Relaxed structures from a DFT study of an N vacancy near the interface of HfO2 on GaN(0001)

They can include metastable forms and reference structures, such as a clean host or a free molecule. Learned potentials proposed many of the starting structures, and made any amorphous part.

A reaction's end (Ga75H6Hf36N74O73, charge +1), relaxed in HSE06:
264
Lattice="11.4785 0 0 -0.4415 11.47 0 0.3635 -0.1144 23.3649" pbc="T T T"
N 8.903 2.561 0.031
N 5.774 3.367 0.049
N 6.721 0.399 0.089
N 0.57 1.573 0.124
N 2.555 3.974 0.122
N 10.948 4.706 0.129
N 4.881 6.373 0.122
N 10.262 7.855 0.092
N 0.992 10.238 0.123
N 1.844 7.018 0.184
N 7.006 8.613 0.219
N 4.166 9.325 0.216
N 3.65 0.965 0.311
N 7.999 5.62 0.26
N 9.325 10.906 0.323
Ga 4.367 4.553 0.712
Ga 0.554 8.42 0.718
Ga 8.825 9.054 0.72
Ga 8.477 0.815 0.799
Ga 5.38 1.608 0.842
Ga 10.692 2.884 0.756
Ga 7.542 3.769 0.762
Ga 1.237 5.249 0.801
Ga 9.818 6.096 0.815
Ga 2.792 10.578 0.753
Ga 2.236 2.187 0.873
Ga 3.557 7.596 0.921
Ga 5.841 10.062 0.85
Ga 6.632 6.835 0.957
Ga -0.342 11.368 0.967
N 10.652 2.964 2.739
N 7.558 3.789 2.736
N 4.434 4.549 2.702
N 0.499 8.368 2.713
N 8.869 9.108 2.72
N 2.723 10.642 2.745
N 8.452 0.731 2.754
N 5.36 1.515 2.777
N 2.252 2.22 2.801
N 1.333 5.287 2.76
N 9.751 6.079 2.765
N 3.565 7.595 2.836
N 5.815 9.947 2.799
N 6.648 6.83 2.853
N -0.389 11.391 2.862
Ga 6.691 0.249 3.421
Ga 3.596 0.951 3.395
Ga 0.483 1.722 3.433
Ga 8.88 2.507 3.392
Ga 5.781 3.306 3.379
Ga 2.686 4.021 3.365
Ga 11.048 4.762 3.37
Ga 7.998 5.557 3.425
Ga 4.875 6.302 3.427
Ga 1.778 7.075 3.393
Ga 10.207 7.868 3.372
Ga 7.12 8.639 3.415
Ga 4.045 9.395 3.404
Ga 0.97 10.119 3.408
Ga 9.297 10.883 3.403
N 3.588 0.948 5.348
N 5.779 3.279 5.335
N 2.698 4.008 5.316
N 11.037 4.771 5.327
N 10.192 7.854 5.342
N 6.675 0.209 5.364
N 0.474 1.724 5.374
N 8.859 2.492 5.355
N 7.977 5.56 5.379
N 4.887 6.316 5.371
N 1.787 7.065 5.364
N 7.112 8.614 5.377
N 4.027 9.368 5.359
N 0.936 10.124 5.364
N 9.304 10.888 5.357
Ga 1.339 5.244 5.912
Ga 8.439 0.7 5.997
Ga 5.353 1.488 5.967
Ga 2.255 2.224 5.956
Ga 10.622 2.994 5.99
Ga 7.539 3.771 5.995
Ga 4.449 4.536 5.979
Ga 9.747 6.076 5.981
Ga 6.646 6.837 6.015
Ga 3.566 7.591 5.977
Ga 0.465 8.352 5.988
Ga 8.875 9.115 6.024
Ga 5.786 9.891 5.994
Ga 2.703 10.635 5.986
Ga 11.073 11.399 5.978
N 1.319 5.189 7.848
N 5.364 1.483 7.912
N 2.254 2.207 7.904
N 4.446 4.546 7.925
N 9.73 6.084 7.947
N 5.772 9.88 7.944
N 2.695 10.621 7.934
N 11.073 11.399 7.931
N 8.442 0.678 7.95
N 10.614 2.98 7.954
N 7.532 3.77 7.956
N 6.617 6.843 7.987
N 3.537 7.579 7.96
N 0.467 8.336 7.97
N 8.884 9.112 7.991
Ga 1.764 6.984 8.374
Ga 3.602 0.946 8.506
Ga 2.707 3.979 8.521
Ga 11.015 4.78 8.541
Ga 6.666 0.19 8.568
Ga 0.493 1.705 8.551
Ga 8.842 2.463 8.557
Ga 5.746 3.268 8.575
Ga 7.961 5.57 8.572
Ga 4.842 6.31 8.632
Ga 7.103 8.637 8.615
Ga 4.019 9.366 8.599
Ga 0.923 10.144 8.566
Ga 9.334 10.896 8.634
Ga 10.191 7.837 8.66
H 1.606 6.515 9.95
N 3.644 0.958 10.42
N 6.691 0.21 10.511
N 0.514 1.755 10.517
N 8.832 2.463 10.527
N 5.719 3.299 10.522
N 2.736 3.968 10.479
N 10.963 4.803 10.539
N 7.926 5.586 10.524
N 0.912 10.248 10.505
N 4.76 6.348 10.619
N 10.242 7.841 10.649
N 7.112 8.668 10.566
N 4.059 9.429 10.557
N 9.363 10.918 10.609
Ga 1.315 5.133 10.906
Ga 10.609 2.988 11.025
Ga 7.493 3.77 11.031
Ga 5.373 1.49 11.131
Ga 2.341 2.185 11.053
Ga 6.608 6.894 11.099
H 1.954 7.912 11.065
Ga 2.706 10.705 11.094
Ga 8.423 0.663 11.16
Ga 11.551 0.013 11.278
Ga 9.646 6.087 11.322
Ga 3.617 7.738 11.335
Ga 0.407 8.601 11.28
Ga 8.861 9.145 11.334
Ga 5.798 9.961 11.26
Ga 4.417 4.53 11.355
O 1.768 5.863 12.439
O 5.412 1.294 12.934
O 2.525 2.088 12.894
O 10.609 2.81 12.887
O 7.511 3.662 12.893
O 6.43 6.948 12.94
H 8.869 9.207 12.892
O 2.603 10.893 12.904
O 0.385 0.097 13.137
O 8.354 0.64 13.089
O 9.123 6.146 13.112
O 0.598 8.699 13.122
O 5.764 9.965 13.124
O 4.733 4.43 13.222
O 3.484 7.928 13.193
Hf 0.78 2.023 13.929
Hf 8.852 2.495 13.889
Hf 1.616 7.098 13.901
Hf 6.714 5.235 14.038
Hf 3.947 0.86 14.091
Hf 5.231 8.132 14.237
Hf 1.257 10.256 14.398
Hf 6.979 11.079 14.62
O 0.032 6.034 14.675
O 1.585 3.603 14.849
O 5.093 6.252 14.849
O 8.889 4.164 15.019
Hf 9.542 6.221 15.048
O 6.911 9.019 15
O 1.883 0.925 15.225
Hf 3.982 4.531 15.221
O 10.472 1.892 15.346
O 3.097 10.589 15.263
O 2.554 6.029 15.398
O 5.701 0.344 15.535
O 7.821 1.747 15.544
O 4.134 2.39 15.59
O 1.489 8.365 15.578
O 6.006 4.104 15.71
O 7.574 6.352 15.673
O -0.144 10.216 15.82
O 8.578 10.719 15.915
Hf 0.806 4.87 16.203
O 4.304 8.46 16.176
O 9.751 7.939 16.285
Hf 10.706 0.215 16.663
Hf 6.096 2.161 16.722
Hf 7.853 8.786 16.72
O 10.098 5.214 16.801
Hf 9.404 3.164 16.866
Hf 4.301 10.427 16.883
Hf 2.568 2 17.035
O 2.618 4.134 17.043
Hf 2.934 7.234 17.043
O 4.541 5.645 17.155
Hf 0.046 8.637 17.195
O 6.318 10.112 17.198
O 11.502 3.482 17.414
Hf 6.669 5.483 17.428
O 0.807 6.519 17.452
O 7.54 3.51 17.552
O 0.893 1.114 17.657
O 3.558 0.422 17.829
O 9.817 1.501 18.023
O 6.805 7.492 17.971
O 2.031 8.9 17.99
O 4.425 2.719 18.201
O 10.619 10.24 18.171
O 6.163 0.852 18.313
O 8.49 5.905 18.692
O 8.252 9.49 18.711
Hf 3.736 4.612 18.796
Hf 10.47 5.74 18.761
O 4.477 9.873 18.895
O 3.101 6.637 19.025
O 10.685 7.72 19.104
Hf 11.552 2.314 19.152
O 5.791 4.872 19.224
Hf 6.462 10.521 19.208
O 2.02 3.154 19.318
O 10.161 3.846 19.509
Hf 4.431 1.043 19.683
Hf 7.906 7.558 19.782
Hf 2.915 8.945 19.791
Hf 9.72 10.468 19.949
O 11.482 0.577 20.275
O 8.446 0.163 20.426
O 6.488 8.908 20.502
O 2.503 10.715 20.519
O 5.638 2.457 20.7
O 5.844 0.039 20.78
O 1.461 7.932 20.917
O 3.864 4.663 20.957
O 1.269 5.233 20.999
O 10.01 5.975 20.977
O 9.119 8.703 20.977
Hf 6.134 4.38 21.134
O 4.072 7.876 21.095
O 2.91 1.573 21.155
O 7.971 3.467 21.216
O 6.889 6.418 21.192
O 11.22 9.874 21.239
O 11.598 2.857 21.25
Hf 10.929 7.824 21.295
Hf 7.209 1.35 21.525
Hf 2.06 3.4 21.46
Hf 2.697 6.437 21.513
Hf 1.465 -0.029 21.615
Hf 9.993 4.008 21.585
Hf 5.793 8.004 22.112
H 8.232 5.745 22.639
H 3.991 0.953 22.661
H 9.779 10.799 22.678

A reaction's end (Ga75H6Hf36N74O73, charge +1), relaxed in HSE06 under constraints:
264
Lattice="11.4785 0 0 -0.4415 11.47 0 0.3635 -0.1144 23.3649" pbc="T T T"
N 6.718 0.429 0.082
N 0.574 1.611 0.146
N 8.916 2.603 0.063
N 5.762 3.402 0.067
N 2.557 4.005 0.148
N 4.877 6.405 0.14
N 10.263 7.877 0.09
N 0.991 10.266 0.12
N 10.955 4.732 0.165
N 1.847 7.048 0.202
N 7.007 8.637 0.213
N 4.166 9.353 0.218
N 3.648 0.999 0.313
N 8 5.642 0.264
N 9.325 10.938 0.317
Ga 4.361 4.585 0.728
Ga 0.551 8.446 0.714
Ga 8.828 9.082 0.707
Ga 2.793 10.611 0.745
Ga 8.476 0.851 0.793
Ga 5.378 1.641 0.842
Ga 10.702 2.916 0.789
Ga 7.532 3.797 0.775
Ga 1.238 5.28 0.821
Ga 9.819 6.122 0.821
Ga 5.843 10.088 0.84
Ga 2.238 2.218 0.892
Ga 3.559 7.631 0.929
Ga 6.634 6.863 0.957
Ga -0.341 11.405 0.964
N 4.43 4.578 2.719
N 0.498 8.397 2.721
N 8.869 9.139 2.713
N 2.722 10.678 2.74
N 8.452 0.764 2.753
N 5.36 1.546 2.78
N 2.251 2.253 2.822
N 10.653 2.996 2.768
N 7.555 3.818 2.75
N 1.333 5.321 2.785
N 9.75 6.106 2.775
N 5.82 9.98 2.791
N 6.652 6.86 2.854
N 3.566 7.627 2.85
N -0.392 11.424 2.862
Ga 6.693 0.281 3.418
Ga 3.598 0.983 3.399
Ga 0.482 1.751 3.447
Ga 8.879 2.537 3.403
Ga 5.778 3.335 3.389
Ga 2.683 4.054 3.384
Ga 11.046 4.795 3.386
Ga 7.999 5.586 3.434
Ga 4.881 6.329 3.425
Ga 1.778 7.108 3.402
Ga 10.2 7.896 3.368
Ga 7.121 8.67 3.41
Ga 4.05 9.436 3.389
Ga 0.969 10.155 3.397
Ga 9.296 10.912 3.399
N 5.774 3.311 5.346
N 2.689 4.042 5.343
N 10.18 7.877 5.34
N 4.035 9.416 5.341
N 6.677 0.243 5.362
N 3.586 0.983 5.353
N 0.47 1.755 5.39
N 8.861 2.523 5.369
N 11.038 4.801 5.351
N 7.981 5.586 5.389
N 4.898 6.337 5.367
N 1.789 7.102 5.399
N 7.11 8.643 5.373
N 0.934 10.166 5.354
N 9.303 10.915 5.356
Ga 1.331 5.27 5.93
Ga 3.603 7.638 5.935
Ga 8.44 0.728 6
Ga 5.353 1.517 5.971
Ga 2.25 2.251 5.968
Ga 10.62 3.024 6.014
Ga 7.536 3.799 6.004
Ga 4.444 4.566 5.995
Ga 9.746 6.101 6.003
Ga 6.652 6.866 6.018
Ga 0.44 8.406 5.955
Ga 8.869 9.143 6.026
Ga 5.793 9.926 5.991
Ga 2.702 10.668 5.979
Ga 11.068 11.43 5.982
N 5.361 1.508 7.915
N 2.242 2.239 7.917
N 4.426 4.573 7.943
N 1.316 5.267 7.909
N 3.579 7.633 7.911
N 0.442 8.382 7.948
N 5.78 9.91 7.939
N 2.692 10.649 7.922
N 11.068 11.422 7.933
N 8.445 0.702 7.952
N 10.622 3.019 7.987
N 7.526 3.793 7.964
N 9.735 6.096 7.972
N 6.622 6.867 7.986
N 8.884 9.13 7.989
Ga 1.789 7.094 8.151
Ga 3.599 0.971 8.503
Ga 6.668 0.216 8.572
Ga 0.486 1.717 8.57
Ga 8.837 2.487 8.562
Ga 5.737 3.293 8.584
Ga 2.688 3.999 8.556
Ga 11.027 4.817 8.598
Ga 7.957 5.591 8.586
Ga 4.854 6.341 8.638
Ga 7.105 8.662 8.623
Ga 4.028 9.408 8.592
Ga 0.923 10.175 8.573
Ga 9.331 10.911 8.64
Ga 10.178 7.854 8.687
H 2.715 5.994 9.636
H 2.274 6.495 10.025
N 3.647 0.952 10.412
N 6.682 0.213 10.512
N 0.504 1.719 10.537
N 8.811 2.462 10.53
N 5.706 3.312 10.525
N 2.718 3.934 10.515
N 7.907 5.598 10.534
N 4.047 9.431 10.544
N 0.921 10.194 10.499
N 10.977 4.803 10.614
N 4.738 6.378 10.621
N 7.119 8.681 10.566
N 9.356 10.916 10.608
N 10.26 7.837 10.654
Ga 10.579 2.938 11.038
Ga 7.479 3.781 11.038
Ga 5.37 1.498 11.128
Ga 2.34 2.133 11.074
Ga 6.571 6.922 11.1
Ga 2.698 10.699 11.072
Ga 8.414 0.651 11.168
Ga 0.652 8.389 11.158
Ga 1.25 4.846 11.252
Ga 9.612 6.121 11.342
Ga 3.429 7.76 11.274
Ga 8.9 9.133 11.339
Ga 5.787 9.954 11.256
Ga 11.116 11.399 11.282
Ga 4.417 4.556 11.374
O 1.91 5.504 12.715
O 5.377 1.311 12.925
O 2.463 2.135 12.918
O 10.611 2.795 12.903
O 7.515 3.664 12.894
O 6.417 6.985 12.939
H 8.855 9.207 12.896
O 2.564 10.923 12.873
O 0.346 0.032 13.15
O 8.341 0.639 13.091
O 9.047 6.129 13.129
O 0.625 8.65 13.067
O 5.734 9.983 13.119
O 4.795 4.451 13.226
O 3.443 7.9 13.167
Hf 0.741 1.922 13.943
Hf 8.832 2.495 13.902
Hf 1.613 7.066 13.867
Hf 6.758 5.277 14.021
Hf 3.946 0.816 14.101
Hf 5.19 8.157 14.214
Hf 1.263 10.188 14.374
O 0.02 5.98 14.648
Hf 6.97 11.079 14.627
O 5.118 6.276 14.851
O 8.872 4.16 15.027
O 6.881 9.022 14.992
O 1.488 3.34 15.14
Hf 9.543 6.244 15.058
O 1.938 0.816 15.178
Hf 4.045 4.562 15.213
O 3.148 10.473 15.18
O 10.442 1.871 15.369
O 2.539 5.979 15.389
O 5.67 0.338 15.531
O 7.789 1.729 15.534
O 4.152 2.42 15.544
O 1.468 8.301 15.549
O 6.04 4.127 15.713
O 7.583 6.386 15.689
O -0.108 10.217 15.84
O 8.573 10.708 15.915
Hf 0.786 4.876 16.22
O 4.299 8.42 16.19
O 9.752 7.962 16.261
Hf 10.692 0.194 16.683
Hf 6.071 2.154 16.717
Hf 7.828 8.759 16.707
O 10.052 5.247 16.786
Hf 2.539 2.054 16.926
Hf 9.385 3.163 16.879
Hf 4.275 10.405 16.864
Hf 2.932 7.196 17.037
O 2.597 4.173 17.094
O 4.547 5.634 17.156
Hf 0.044 8.615 17.202
O 6.302 10.104 17.186
Hf 6.671 5.469 17.437
O 0.805 6.521 17.453
O 0.865 1.221 17.607
O 7.531 3.483 17.559
O 11.417 3.64 17.581
O 3.539 0.429 17.745
O 9.815 1.503 18.03
O 6.807 7.477 17.984
O 2.038 8.889 17.96
O 4.391 2.713 18.179
O 10.639 10.235 18.189
O 6.15 0.854 18.307
O 8.479 5.862 18.704
O 8.254 9.482 18.693
Hf 3.723 4.603 18.816
Hf 10.465 5.654 18.774
O 4.46 9.883 18.885
O 3.104 6.639 19.028
O 10.663 7.661 19.097
Hf 11.54 2.336 19.193
O 5.785 4.853 19.226
Hf 6.451 10.509 19.192
O 1.998 3.21 19.382
Hf 4.391 1.023 19.636
O 10.086 3.798 19.597
Hf 7.921 7.536 19.779
Hf 2.905 8.931 19.771
Hf 9.708 10.46 19.952
O 11.465 0.579 20.283
O 8.424 0.15 20.415
O 6.495 8.899 20.486
O 2.474 10.722 20.459
O 5.59 2.447 20.698
O 5.813 0.026 20.755
O 1.463 7.937 20.914
O 3.862 4.681 20.98
O 9.984 5.962 21
O 9.12 8.697 20.972
Hf 6.114 4.363 21.138
O 1.257 5.257 21.054
O 4.068 7.896 21.1
O 2.883 1.567 21.154
O 7.932 3.431 21.242
O 6.878 6.414 21.195
O 11.221 9.861 21.223
O 11.585 2.866 21.292
Hf 10.929 7.802 21.278
Hf 7.168 1.332 21.495
Hf 2.042 3.407 21.491
Hf 2.702 6.446 21.535
Hf 1.464 -0.033 21.598
Hf 9.957 3.994 21.638
Hf 5.796 8.012 22.101
H 8.229 5.768 22.643
H 3.978 0.997 22.664
H 9.781 10.837 22.672

A reaction's end (Ga75H6Hf36N74O73, charge +1), relaxed in HSE06:
264
Lattice="11.4785 0 0 -0.4415 11.47 0 0.3635 -0.1144 23.3649" pbc="T T T"
N 6.724 0.426 0.084
N 8.951 2.606 0.083
N 5.78 3.381 0.078
N 2.568 3.983 0.116
N 4.897 6.388 0.125
N 10.257 7.875 0.1
N 0.997 10.258 0.12
N 0.575 1.597 0.182
N 10.981 4.729 0.152
N 1.842 7.029 0.159
N 7.007 8.638 0.21
N 4.171 9.348 0.223
N 8.017 5.638 0.269
N 9.336 10.931 0.335
N 3.668 0.985 0.359
Ga 4.374 4.571 0.717
Ga 0.56 8.434 0.705
Ga 8.826 9.081 0.724
Ga 8.49 0.85 0.786
Ga 10.734 2.916 0.815
Ga 7.55 3.79 0.778
Ga 1.263 5.265 0.806
Ga 9.84 6.112 0.827
Ga 5.849 10.083 0.841
Ga 2.801 10.602 0.761
Ga 5.393 1.629 0.868
Ga 2.249 2.206 0.897
Ga 6.641 6.862 0.944
Ga 3.561 7.611 0.898
Ga -0.331 11.394 0.989
N 4.449 4.572 2.717
N 0.52 8.394 2.714
N 8.893 9.136 2.727
N 8.477 0.765 2.754
N 5.383 1.542 2.802
N 2.273 2.259 2.835
N 10.685 3.004 2.791
N 7.581 3.815 2.754
N 1.363 5.318 2.771
N 9.786 6.101 2.784
N 6.677 6.855 2.848
N 3.588 7.622 2.827
N 5.839 9.979 2.795
N 2.736 10.672 2.757
N -0.367 11.419 2.888
Ga 6.72 0.278 3.421
Ga 3.615 0.982 3.406
Ga 8.909 2.538 3.406
Ga 5.803 3.335 3.39
Ga 2.703 4.059 3.399
Ga 11.091 4.8 3.41
Ga 8.03 5.586 3.426
Ga 4.902 6.328 3.414
Ga 1.804 7.105 3.394
Ga 10.232 7.894 3.38
Ga 7.141 8.666 3.403
Ga 4.068 9.428 3.387
Ga 0.989 10.143 3.417
Ga 9.318 10.914 3.408
Ga 0.511 1.75 3.466
N 4.061 9.419 5.347
N 6.713 0.245 5.365
N 3.607 0.991 5.364
N 0.507 1.758 5.413
N 8.909 2.528 5.376
N 5.81 3.309 5.35
N 2.712 4.062 5.366
N 11.104 4.814 5.382
N 8.029 5.586 5.382
N 4.932 6.34 5.362
N 1.828 7.11 5.372
N 10.226 7.879 5.359
N 7.145 8.646 5.364
N 0.961 10.156 5.378
N 9.336 10.923 5.368
Ga 3.62 7.634 5.94
Ga 8.474 0.737 6.004
Ga 5.38 1.511 5.964
Ga 2.284 2.271 5.989
Ga 10.667 3.039 6.032
Ga 7.579 3.8 5.992
Ga 4.479 4.566 5.988
Ga 1.387 5.324 5.995
Ga 9.793 6.098 6.012
Ga 6.696 6.865 5.991
Ga 0.501 8.383 5.996
Ga 8.903 9.147 6.016
Ga 5.825 9.926 5.979
Ga 2.728 10.675 5.986
Ga 11.104 11.431 5.996
N 5.386 1.491 7.909
N 2.285 2.28 7.945
N 4.478 4.564 7.939
N 3.645 7.638 7.898
N 5.824 9.917 7.931
N 2.712 10.668 7.942
N 11.55 -0.035 7.959
N 8.48 0.717 7.96
N 10.679 3.046 8.012
N 7.58 3.79 7.95
N 1.393 5.344 7.996
N 9.793 6.088 7.987
N 6.696 6.865 7.957
N 0.503 8.368 7.983
N 8.913 9.144 7.982
Ga 1.892 7.139 8.441
Ga 3.62 0.993 8.527
Ga 5.797 3.271 8.538
Ga 6.702 0.219 8.569
Ga 0.535 1.739 8.584
Ga 8.893 2.499 8.569
Ga 2.724 4.057 8.585
Ga 8.013 5.582 8.575
Ga 4.93 6.339 8.561
Ga 10.209 7.864 8.642
Ga 7.135 8.657 8.606
Ga 4.066 9.423 8.553
Ga 0.946 10.163 8.578
Ga 9.36 10.922 8.634
Ga 11.11 4.838 8.658
H 2.235 7.295 10.163
N 6.698 0.203 10.515
N 3.63 0.98 10.45
N 8.869 2.463 10.54
N 5.776 3.254 10.469
N 2.72 4.066 10.54
N 7.971 5.568 10.525
N 4.888 6.327 10.532
N 4.043 9.432 10.511
N 0.927 10.13 10.53
N 0.557 1.738 10.555
N 10.157 7.841 10.61
N 7.098 8.669 10.561
N 9.376 10.921 10.606
N 11.079 4.808 10.68
Ga 7.524 3.764 11.038
Ga 2.362 2.228 11.122
Ga 10.639 2.97 11.065
Ga 6.678 6.883 11.127
Ga 3.696 7.683 11.139
Ga 2.702 10.695 11.1
Ga 8.432 0.661 11.166
Ga 5.383 1.48 11.151
Ga 4.503 4.523 11.183
Ga 11.569 -0.016 11.279
Ga 9.675 6.076 11.328
Ga 0.253 8.552 11.326
Ga 8.824 9.159 11.328
Ga 5.779 9.954 11.251
Ga 1.362 5.076 11.428
H 1.001 6.769 11.742
O 5.351 1.264 12.947
O 10.607 2.786 12.921
O 7.526 3.675 12.898
H 8.851 9.221 12.883
O 2.51 10.943 12.882
O 2.487 2.245 12.991
O 4.834 4.27 12.999
O 6.387 6.917 12.955
O 3.352 7.81 12.964
O 0.325 0.083 13.136
O 8.304 0.615 13.084
O 2.168 5.125 13.103
O 9.194 6.222 13.089
O 0.544 8.677 13.115
O 5.628 9.92 13.1
Hf 8.818 2.471 13.905
Hf 1.537 7.001 13.86
Hf 0.718 1.938 13.999
Hf 3.898 0.811 14.142
Hf 6.533 5.141 14.065
Hf 5.129 8.087 14.176
Hf 1.223 10.201 14.407
Hf 3.552 4.403 14.56
O 11.446 5.941 14.646
O 4.774 6.126 14.645
Hf 6.888 11.102 14.632
O 8.893 4.122 15.038
Hf 9.451 6.203 15.033
O 6.803 9.011 14.971
O 1.851 0.787 15.176
O 1.537 3.385 15.224
O 3.089 10.471 15.191
O 10.436 1.877 15.376
O 2.434 5.96 15.439
O 5.574 0.385 15.528
O 7.727 1.709 15.491
O 3.989 2.468 15.495
O 1.462 8.271 15.467
O 7.451 6.312 15.583
O 5.884 4.11 15.685
O 11.305 10.157 15.84
O 8.535 10.736 15.862
O 4.282 8.42 16.105
O 9.682 7.94 16.235
Hf 0.722 4.934 16.31
Hf 10.701 0.195 16.689
Hf 5.975 2.228 16.675
Hf 7.822 8.86 16.665
O 9.997 5.249 16.827
Hf 9.354 3.161 16.895
Hf 4.212 10.428 16.87
Hf 2.964 7.182 17.006
Hf 2.504 2.203 17.061
O 6.248 10.171 17.138
Hf -0.015 8.589 17.213
O 2.474 4.338 17.309
O 4.628 5.875 17.303
Hf 6.642 5.496 17.407
O 7.484 3.494 17.499
O 0.719 6.58 17.491
O 0.82 1.208 17.566
O 11.39 3.622 17.613
O 3.527 0.514 17.737
O 6.879 7.516 17.904
O 2.019 8.904 17.89
O 9.776 1.471 18.028
O 4.421 2.83 18.119
O 10.606 10.221 18.2
O 6.084 0.897 18.307
O 8.195 9.566 18.675
Hf 3.815 4.745 18.802
Hf 10.397 5.639 18.841
O 8.427 5.829 18.778
O 4.425 9.826 18.844
O 3.058 6.727 19.069
O 10.491 7.668 19.105
Hf 11.508 2.278 19.2
O 5.856 4.87 19.24
Hf 6.38 10.564 19.17
O 2.096 2.784 19.318
Hf 4.342 1.158 19.621
O 10.059 3.746 19.629
Hf 7.896 7.59 19.719
Hf 2.856 8.924 19.732
Hf 9.644 10.481 19.962
O 11.404 0.57 20.312
O 8.36 0.173 20.424
O 6.438 8.921 20.447
O 2.356 10.704 20.392
O 5.728 0.072 20.729
O 5.568 2.51 20.685
O 1.357 5.136 20.789
O 1.367 7.902 20.877
O 3.903 4.703 20.955
O 10.062 5.916 21.045
O 9.047 8.729 20.984
O 4.008 7.92 21.133
Hf 6.152 4.414 21.15
O 6.889 6.46 21.181
O 2.95 1.499 21.305
O 11.651 2.862 21.287
O 7.934 3.424 21.273
Hf 10.852 7.835 21.299
O 11.157 9.873 21.256
Hf 2.12 3.353 21.439
Hf 7.106 1.349 21.499
Hf 2.647 6.442 21.455
Hf 1.442 -0.053 21.616
Hf 9.986 3.946 21.668
Hf 5.782 8.027 22.075
H 8.271 5.765 22.646
H 3.978 0.978 22.708
H 9.812 10.814 22.692
